Relaxed structures from a DFT study of Mn on Ga's site at the Ga core of the perfect 60° dislocation in GaAs (F-43m)

They can include metastable forms and reference structures, such as a clean host or a free molecule. Learned potentials proposed many of the starting structures, and made any amorphous part.

The defect in the dipole's cell (As288Ga287Mn, net moment 4 μB), relaxed in r2SCAN:
576
Lattice="18.9511 -19.7375 -0.8986 22.6495 19.7375 0.508 0 0 16.0337" pbc="T T T"
As 24.877 -0.342 -0.213
Mn 27.183 0.541 -0.216
As 23.051 -3.661 0.014
Ga 18.34 -2.877 -0.001
Ga 25.375 -2.804 0.025
Ga 23.203 -6.141 0.143
As 16.103 -3.752 0.087
As 20.645 -16.858 0.21
Ga 23.025 -16.024 0.207
As 23.191 -13.556 0.237
As 25.61 -10.271 0.233
Ga 20.938 -9.438 0.223
As 20.891 -6.969 0.164
As 27.964 -6.917 0.211
Ga 16.27 -6.194 0.223
As 30.34 -3.439 0.204
Ga 16.12 -16.034 0.267
As 16.278 -13.578 0.327
Ga 25.555 -12.763 0.253
Ga 18.583 -12.735 0.266
As 18.632 -10.275 0.267
Ga 27.957 -9.436 0.273
Ga 30.308 -5.989 0.276
Ga 14.067 -9.484 0.385
As 14.013 -7.06 0.39
Ga 11.646 -3.02 0.416
As 11.139 -0.646 0.385
As 11.782 -10.295 0.511
Ga 32.867 -2.745 0.497
Ga 9.475 -6.372 0.621
As 7.162 -7.052 0.725
As 9.472 -3.989 0.745
As 40.427 -0.434 0.664
As 33.493 -0.319 0.728
Ga 35.904 0.445 0.691
As 36.458 2.869 0.837
Ga 5.171 -2.857 0.876
Ga 1.198 0.443 1.048
Ga 32.11 3.951 1
Ga 34.435 7.035 0.959
As 5.709 -0.44 1.074
Ga 8.135 0.331 1.068
As 8.822 2.744 1.14
As 29.875 3.074 1.141
As 32.121 6.344 1.058
Ga 27.559 7.069 1.238
Ga 29.813 10.277 1.164
Ga 11.357 3.451 1.268
As 11.315 6.002 1.253
Ga 13.652 6.922 1.329
As 13.659 9.443 1.278
As 27.521 9.491 1.256
Ga 25.332 13.589 1.34
Ga 25.438 3.748 1.39
As 18.403 6.153 1.409
As 25.305 6.196 1.354
Ga 20.709 6.984 1.404
As 20.668 9.446 1.376
Ga 16.002 10.271 1.35
Ga 22.971 10.284 1.351
As 23.028 12.741 1.38
As 16.065 12.759 1.356
Ga 18.425 13.558 1.397
As 25.504 16.041 1.42
As 14.448 -0.543 1.548
As 16.252 2.835 1.465
As 23.2 2.869 1.511
Ga 18.554 3.688 1.494
As 18.623 16.022 1.458
Ga 20.996 16.865 1.466
Ga 16.677 0.388 1.672
Ga 23.625 0.427 1.732
As 21.363 -0.432 1.757
As 28.312 -0.448 1.838
As 19.528 -3.709 2.024
Ga 21.807 -2.871 1.988
As 26.629 -3.654 2.073
Ga 14.935 -2.928 2.073
Ga 30.261 0.874 2.102
Ga 19.535 -16.02 2.222
Ga 22.04 -12.73 2.241
As 22.096 -10.263 2.23
Ga 24.426 -9.448 2.226
As 17.426 -7.009 2.227
As 24.395 -6.97 2.164
Ga 19.706 -6.164 2.16
Ga 26.722 -6.131 2.189
Ga 28.996 -2.795 2.186
As 17.199 -16.881 2.258
As 19.71 -13.561 2.263
Ga 15.181 -12.728 2.345
As 29.12 -10.318 2.297
Ga 17.487 -9.456 2.276
As 31.48 -6.891 2.313
As 15.202 -10.293 2.374
Ga 12.872 -6.266 2.412
As 12.752 -3.853 2.399
Ga 10.638 -9.524 2.538
Ga 33.856 -6.123 2.456
As 34.018 -3.638 2.505
As 10.615 -7.125 2.598
Ga 36.451 -2.861 2.569
As 36.968 -0.43 2.683
Ga 39.35 0.423 2.675
Ga 6.075 -6.209 2.754
Ga 8.462 -3.096 2.792
Ga 32.578 0.732 2.782
As 6.16 -3.777 2.855
Ga 35.457 3.791 2.859
As 35.539 6.213 2.942
As 2.271 -0.413 3.046
As 33.165 3.09 2.974
As 9.048 -0.728 3.095
Ga 4.649 0.437 3.076
As 5.205 2.865 3.108
Ga 7.653 3.621 3.138
Ga 30.991 7.109 3.086
As 30.964 9.512 3.145
Ga 28.751 3.894 3.159
As 7.76 6.114 3.163
As 28.713 6.303 3.225
Ga 10.14 6.891 3.236
As 12.668 2.705 3.311
As 24.111 9.46 3.347
Ga 12.49 10.318 3.261
Ga 26.394 10.304 3.277
As 26.427 12.741 3.327
Ga 13.149 0.236 3.431
As 26.592 2.893 3.402
Ga 14.988 3.636 3.426
As 14.878 6.122 3.357
As 21.878 6.165 3.414
Ga 17.205 6.967 3.4
Ga 24.157 7.01 3.363
As 17.179 9.444 3.363
Ga 19.508 10.265 3.381
As 19.572 12.731 3.398
Ga 21.901 13.567 3.394
Ga 24.433 16.891 3.44
As 19.761 2.861 3.526
Ga 22.034 3.709 3.498
As 22.098 16.025 3.46
As 17.901 -0.444 3.723
Ga 20.161 0.416 3.72
Ga 27.067 0.471 3.734
As 24.829 -0.432 3.785
As 23.022 -3.705 4.024
Ga 18.342 -2.877 4.008
Ga 25.331 -2.868 4.024
As 16.104 -3.752 4.095
As 20.644 -16.858 4.218
Ga 23.024 -16.023 4.215
As 23.19 -13.556 4.245
As 25.609 -10.272 4.241
Ga 20.929 -9.45 4.232
As 20.878 -6.989 4.173
As 27.963 -6.921 4.22
Ga 16.271 -6.193 4.232
Ga 23.185 -6.168 4.152
As 30.362 -3.468 4.235
Ga 16.119 -16.035 4.276
As 16.275 -13.58 4.335
Ga 25.554 -12.764 4.261
Ga 18.579 -12.739 4.275
As 18.625 -10.283 4.276
Ga 27.955 -9.439 4.282
Ga 30.311 -6.01 4.298
Ga 14.07 -9.481 4.394
As 14.015 -7.058 4.398
Ga 11.647 -3.02 4.424
As 11.139 -0.645 4.392
As 11.786 -10.29 4.52
Ga 32.888 -2.746 4.51
Ga 9.476 -6.371 4.629
As 7.163 -7.052 4.733
As 40.426 -0.433 4.671
As 33.506 -0.321 4.744
Ga 35.914 0.444 4.702
As 9.473 -3.989 4.754
As 36.457 2.869 4.844
Ga 5.172 -2.856 4.885
Ga 32.132 3.966 5.014
Ga 34.442 7.041 4.969
As 5.709 -0.44 5.082
Ga 8.135 0.331 5.077
Ga 1.197 0.444 5.056
As 8.822 2.744 5.148
As 29.897 3.105 5.149
As 32.129 6.356 5.068
Ga 27.56 7.071 5.246
Ga 29.814 10.278 5.171
Ga 11.357 3.451 5.276
As 11.315 6.002 5.261
Ga 13.651 6.922 5.337
As 13.658 9.443 5.287
As 27.522 9.492 5.265
Ga 25.333 13.589 5.348
Ga 25.45 3.731 5.404
As 18.403 6.154 5.418
As 25.313 6.181 5.356
Ga 20.708 6.985 5.413
As 20.668 9.446 5.385
Ga 16.002 10.271 5.359
Ga 22.972 10.284 5.359
As 23.028 12.74 5.388
As 16.066 12.759 5.364
Ga 18.425 13.559 5.405
As 25.505 16.042 5.428
As 16.251 2.835 5.474
As 23.21 2.859 5.512
Ga 18.552 3.688 5.504
As 18.623 16.023 5.466
Ga 20.996 16.867 5.473
As 14.448 -0.543 5.556
Ga 16.677 0.388 5.68
Ga 23.625 0.419 5.744
As 21.366 -0.439 5.764
As 28.275 -0.364 5.807
As 19.523 -3.715 6.035
Ga 21.8 -2.88 5.997
As 26.609 -3.657 6.078
Ga 14.936 -2.928 6.081
Ga 28.956 -2.774 6.147
Ga 30.268 0.902 6.082
Ga 19.535 -16.021 6.231
As 22.094 -10.266 6.239
Ga 24.425 -9.451 6.235
As 17.424 -7.012 6.237
As 24.392 -6.975 6.172
Ga 19.702 -6.169 6.169
Ga 26.721 -6.136 6.199
As 17.198 -16.881 6.267
As 19.709 -13.562 6.271
Ga 22.04 -12.732 6.25
As 29.119 -10.32 6.306
Ga 17.485 -9.458 6.285
As 31.484 -6.9 6.329
Ga 15.181 -12.729 6.354
As 15.201 -10.295 6.384
Ga 12.873 -6.266 6.42
As 12.753 -3.853 6.407
Ga 10.64 -9.523 6.547
Ga 33.859 -6.126 6.466
As 34.023 -3.641 6.52
As 10.616 -7.124 6.606
Ga 36.456 -2.862 6.579
As 36.972 -0.431 6.695
Ga 39.353 0.422 6.686
Ga 6.075 -6.208 6.762
Ga 8.463 -3.096 6.8
Ga 32.573 0.729 6.79
As 6.16 -3.777 6.864
Ga 35.461 3.789 6.869
As 33.17 3.085 6.987
As 35.539 6.211 6.952
As 9.049 -0.728 7.104
As 2.271 -0.413 7.053
Ga 4.649 0.438 7.084
As 5.204 2.865 7.116
Ga 7.652 3.621 7.147
Ga 30.994 7.113 7.096
Ga 28.759 3.899 7.174
As 7.759 6.113 7.172
As 28.716 6.308 7.234
Ga 10.139 6.889 7.245
As 30.965 9.515 7.154
As 12.666 2.705 7.319
Ga 12.491 10.311 7.274
Ga 26.393 10.306 7.285
As 26.427 12.742 7.335
Ga 13.15 0.236 7.439
As 26.594 2.91 7.425
Ga 14.986 3.636 7.434
As 14.877 6.121 7.365
As 21.881 6.16 7.419
Ga 17.204 6.967 7.407
Ga 24.161 7.004 7.364
As 17.179 9.444 7.371
As 24.112 9.455 7.353
Ga 19.507 10.266 7.388
As 19.573 12.732 7.406
Ga 21.901 13.569 7.401
Ga 24.434 16.891 7.447
As 19.766 2.859 7.531
Ga 22.042 3.703 7.5
As 22.099 16.026 7.467
As 17.901 -0.445 7.732
Ga 20.162 0.413 7.726
Ga 27.046 0.495 7.745
As 24.824 -0.432 7.797
As 23.02 -3.706 8.033
Ga 18.34 -2.878 8.017
Ga 25.327 -2.868 8.038
As 16.103 -3.753 8.104
As 20.644 -16.858 8.227
Ga 23.025 -16.024 8.224
Ga 20.929 -9.45 8.241
As 20.877 -6.99 8.181
As 27.961 -6.921 8.229
Ga 16.27 -6.193 8.241
Ga 23.185 -6.169 8.161
As 30.342 -3.44 8.218
Ga 16.12 -16.036 8.285
As 16.275 -13.581 8.344
As 23.19 -13.557 8.254
Ga 25.554 -12.764 8.27
Ga 18.579 -12.74 8.283
As 18.625 -10.284 8.285
As 25.608 -10.273 8.25
Ga 27.956 -9.439 8.291
Ga 30.305 -5.996 8.296
Ga 14.07 -9.481 8.403
As 14.014 -7.058 8.407
Ga 11.648 -3.02 8.432
As 11.14 -0.645 8.401
As 11.786 -10.29 8.528
Ga 32.88 -2.74 8.514
Ga 9.477 -6.37 8.638
As 7.164 -7.05 8.742
As 40.43 -0.435 8.68
Ga 35.912 0.444 8.711
As 9.474 -3.988 8.763
As 33.502 -0.317 8.753
Ga 5.171 -2.856 8.893
As 36.458 2.868 8.855
Ga 32.134 3.966 9.024
Ga 34.443 7.041 8.978
As 5.708 -0.439 9.09
Ga 8.133 0.331 9.085
Ga 1.199 0.443 9.064
As 32.13 6.356 9.077
As 8.821 2.744 9.157
As 29.899 3.107 9.162
Ga 29.815 10.279 9.18
Ga 11.356 3.45 9.284
As 11.314 6.001 9.27
Ga 13.652 6.918 9.346
Ga 27.56 7.074 9.255
As 13.66 9.437 9.296
As 27.522 9.495 9.272
Ga 25.448 3.741 9.427
As 18.402 6.153 9.424
As 25.311 6.188 9.365
Ga 20.707 6.985 9.416
As 20.668 9.447 9.391
Ga 16.003 10.269 9.367
Ga 22.971 10.287 9.361
As 23.028 12.743 9.394
As 16.069 12.756 9.373
Ga 18.427 13.557 9.414
Ga 25.333 13.59 9.356
As 25.505 16.042 9.437
As 16.251 2.834 9.48
As 23.21 2.861 9.521
Ga 18.552 3.688 9.507
As 18.627 16.021 9.475
Ga 20.999 16.866 9.482
As 14.449 -0.543 9.566
Ga 16.679 0.387 9.689
As 21.366 -0.438 9.772
As 28.273 -0.359 9.789
Ga 23.624 0.422 9.76
As 19.524 -3.714 10.043
Ga 21.8 -2.878 10.007
As 26.609 -3.654 10.089
Ga 14.936 -2.928 10.09
Ga 28.956 -2.77 10.15
Ga 30.266 0.901 10.091
Ga 19.536 -16.021 10.24
As 22.095 -10.266 10.247
Ga 24.426 -9.449 10.244
As 17.424 -7.012 10.245
As 24.393 -6.973 10.181
Ga 19.702 -6.169 10.177
Ga 26.721 -6.133 10.209
As 17.199 -16.882 10.276
As 19.71 -13.562 10.28
Ga 22.04 -12.731 10.259
As 29.119 -10.318 10.315
Ga 17.485 -9.459 10.294
As 31.483 -6.897 10.327
Ga 15.18 -12.73 10.363
As 15.2 -10.295 10.392
Ga 12.874 -6.265 10.429
As 12.753 -3.852 10.417
Ga 33.858 -6.125 10.471
As 34.023 -3.641 10.522
Ga 10.64 -9.522 10.555
As 10.616 -7.124 10.615
Ga 36.456 -2.863 10.585
As 36.975 -0.432 10.701
Ga 39.354 0.422 10.693
Ga 6.076 -6.208 10.77
Ga 8.463 -3.096 10.809
Ga 32.571 0.727 10.803
As 6.16 -3.776 10.872
Ga 35.459 3.788 10.88
As 33.168 3.084 10.999
As 35.539 6.21 10.961
As 9.049 -0.728 11.111
As 2.271 -0.413 11.064
Ga 4.649 0.438 11.094
As 5.204 2.865 11.125
Ga 30.993 7.113 11.104
Ga 7.652 3.621 11.156
Ga 28.757 3.902 11.185
As 7.759 6.114 11.181
As 28.714 6.31 11.242
As 30.965 9.515 11.162
As 12.667 2.705 11.327
Ga 10.139 6.89 11.254
Ga 12.491 10.314 11.277
Ga 26.394 10.305 11.293
As 26.427 12.742 11.344
Ga 13.148 0.235 11.447
As 26.592 2.913 11.439
Ga 14.988 3.635 11.442
As 14.878 6.12 11.374
As 21.877 6.165 11.424
Ga 17.205 6.965 11.416
Ga 24.152 7.022 11.363
As 17.18 9.443 11.38
As 24.109 9.468 11.358
Ga 19.509 10.265 11.396
As 19.573 12.73 11.416
Ga 21.901 13.566 11.41
As 19.76 2.86 11.536
Ga 22.033 3.709 11.503
As 22.099 16.025 11.477
Ga 24.434 16.891 11.457
As 17.904 -0.443 11.742
Ga 20.166 0.416 11.736
Ga 27.06 0.491 11.75
As 24.828 -0.423 11.808
As 23.023 -3.701 12.042
Ga 18.342 -2.877 12.026
As 16.104 -3.752 12.113
Ga 25.33 -2.859 12.051
As 20.645 -16.858 12.236
Ga 23.025 -16.023 12.233
Ga 20.93 -9.448 12.249
As 20.879 -6.987 12.19
As 27.964 -6.917 12.237
Ga 16.272 -6.193 12.25
Ga 23.186 -6.164 12.169
As 30.355 -3.454 12.215
Ga 16.12 -16.036 12.294
As 23.19 -13.555 12.263
Ga 25.554 -12.762 12.28
Ga 18.58 -12.739 12.292
As 18.626 -10.283 12.293
As 25.609 -10.27 12.259
Ga 27.956 -9.436 12.3
Ga 30.311 -5.999 12.298
As 16.276 -13.581 12.353
Ga 14.07 -9.482 12.412
As 14.015 -7.059 12.416
Ga 11.647 -3.019 12.441
As 11.139 -0.645 12.41
As 11.784 -10.292 12.537
Ga 32.884 -2.744 12.518
Ga 9.477 -6.371 12.646
As 40.427 -0.434 12.69
Ga 35.915 0.441 12.716
As 7.163 -7.05 12.751
As 9.473 -3.988 12.771
As 33.512 -0.323 12.758
Ga 5.171 -2.856 12.902
As 36.458 2.867 12.864
Ga 32.127 3.963 13.035
Ga 34.441 7.039 12.987
As 5.71 -0.44 13.099
Ga 8.135 0.331 13.093
Ga 1.198 0.443 13.074
As 32.126 6.353 13.086
As 8.822 2.744 13.165
As 29.891 3.101 13.172
Ga 29.815 10.279 13.188
Ga 11.357 3.45 13.293
As 11.315 6.002 13.278
Ga 27.562 7.073 13.266
As 13.659 9.442 13.304
As 27.523 9.495 13.283
Ga 25.43 3.785 13.42
As 18.404 6.152 13.433
As 25.3 6.22 13.362
Ga 13.652 6.921 13.354
Ga 20.709 6.984 13.427
As 20.668 9.445 13.401
Ga 16.003 10.271 13.375
Ga 22.972 10.284 13.374
As 23.028 12.741 13.405
As 16.066 12.759 13.381
Ga 18.425 13.558 13.422
Ga 25.333 13.589 13.365
As 25.505 16.041 13.445
As 16.251 2.834 13.49
As 23.201 2.872 13.519
Ga 18.553 3.686 13.518
As 18.623 16.022 13.485
Ga 20.996 16.865 13.491
As 14.447 -0.544 13.573
Ga 16.677 0.387 13.696
As 21.376 -0.426 13.783
As 28.287 -0.38 13.77
Ga 23.643 0.437 13.78
Ga 21.809 -2.865 14.016
Ga 30.263 0.864 14.036
As 19.53 -3.706 14.053
As 26.621 -3.642 14.095
Ga 14.934 -2.929 14.098
Ga 28.975 -2.76 14.135
Ga 19.536 -16.02 14.248
As 24.397 -6.966 14.189
Ga 19.707 -6.162 14.185
Ga 26.724 -6.124 14.218
As 17.2 -16.881 14.285
As 19.711 -13.56 14.289
Ga 22.041 -12.729 14.268
As 22.097 -10.261 14.256
As 29.12 -10.318 14.322
Ga 17.487 -9.456 14.302
Ga 24.427 -9.445 14.254
As 17.427 -7.008 14.254
As 31.481 -6.891 14.338
Ga 15.18 -12.729 14.371
As 15.202 -10.294 14.401
Ga 12.871 -6.268 14.437
As 12.751 -3.855 14.425
Ga 33.856 -6.122 14.481
As 34.017 -3.638 14.534
Ga 10.636 -9.528 14.564
As 10.613 -7.128 14.623
Ga 36.451 -2.862 14.595
As 36.97 -0.431 14.712
Ga 39.351 0.422 14.703
Ga 6.075 -6.208 14.779
Ga 8.462 -3.096 14.818
Ga 32.553 0.72 14.797
As 6.16 -3.777 14.881
Ga 35.454 3.786 14.887
As 33.164 3.076 15.004
As 35.538 6.209 14.969
As 9.049 -0.729 15.12
As 2.271 -0.413 15.072
Ga 4.649 0.437 15.101
As 5.205 2.865 15.133
Ga 30.985 7.101 15.112
Ga 7.653 3.621 15.164
Ga 28.718 3.864 15.185
As 7.76 6.114 15.189
As 30.959 9.507 15.171
As 12.667 2.705 15.336
As 28.704 6.287 15.252
Ga 10.14 6.891 15.261
Ga 12.49 10.318 15.287
Ga 26.394 10.305 15.303
As 26.52 2.913 15.405
As 14.878 6.121 15.382
As 21.878 6.163 15.437
Ga 17.206 6.966 15.424
Ga 24.156 7.012 15.385
As 17.18 9.444 15.388
As 24.11 9.461 15.372
Ga 19.508 10.265 15.406
As 19.572 12.731 15.424
As 26.426 12.742 15.353
Ga 21.901 13.566 15.419
Ga 13.148 0.235 15.456
As 19.763 2.861 15.548
Ga 14.988 3.636 15.451
Ga 22.039 3.705 15.516
As 22.098 16.025 15.485
Ga 24.433 16.89 15.465
As 17.901 -0.443 15.748
Ga 20.163 0.415 15.743
